[PBEsol] hexagonal Rh₃Co in P6₃/mmc, platinum dopant on a rhodium site (Pt_{Rh}), 1 in 18 (remark: doubtful: two programs disagree under PBEsol): density of states within about 0.4 eV of the Fermi energy = 1.307 states/eV per atom, total spin moment per cell = 19.94 Bohr magnetons, maximum site-projected spin moment = 1.994 Bohr magnetons
[HSE06] Sc4BiTe3 in I4/mmm, In substituting for Bi, 1 in 4: density of states within about 0.4 eV of the Fermi energy = 0.485 states/eV per atom
[HSE06] Sn2GeSi in Ama2, neutral Ge vacancy, 32-atom cell: density of states within about 0.4 eV of the Fermi energy = 0.132 states/eV per atom
[r2SCAN] Heusler Co₂MnGa, zinc dopant on a cobalt site (Zn_{Co}), 1 in 16: density of states within about 0.4 eV of the Fermi energy = 0.654 states/eV per atom, spin polarisation in the vicinity of the Fermi level = 6.66 %, total spin moment per cell = 37.34 Bohr magnetons, maximum site-projected spin moment = 3.153 Bohr magnetons
[r2SCAN+SOC] orthorhombic Hf₂MoPtSi₂ in Pmc2₁: density of states within about 0.4 eV of the Fermi energy = 0.616 states/eV per atom
[PBEsol] Ca2AlO4 in I4/mmm, neutral Ca interstitial, 35-atom cell: density of states within about 0.4 eV of the Fermi energy = 0.615 states/eV per atom
[r2SCAN] tetragonal TiMnRh₂ in P4/mmm: density of states within about 0.4 eV of the Fermi energy = 0.294 states/eV per atom, spin polarisation in the vicinity of the Fermi level = 8.94 %, maximum site-projected spin moment = 4.139 Bohr magnetons
[HISS] Ti2Ir2Au in P4/mbm, neutral Ir interstitial, 30-atom cell: density of states within about 0.4 eV of the Fermi energy = 0.354 states/eV per atom